Crystal  Functional  Phosphorus-hydrogen distance in the activated complex (bond being broken) [Å]  Imaginary frequency of the transition state (magnitude, rigid slab) [cm-1]  net Bader charge of the adsorbate at the transition state [e]  ZPE correction to Ea,fwd [eV]
the reaction PH2* → PH* + H* on Al/Ni-terminated NiAl(110)  rev-vdW-DF2  2.02  559  -0.63  -0.10